In6AlN7 (space group C2/m) was studied in SevenNet-l3i5 (machine-learned potential) (remark: without LO-TO splitting), where its highest-frequency Γ mode without LO–TO splitting equals 563 cm^-1. Pb4S2SeTe (space group Pm) (+2.25% isotropic strain within the (100) plane) was studied in LDA (VWN), where its calculated E_gap equals 0.16 eV.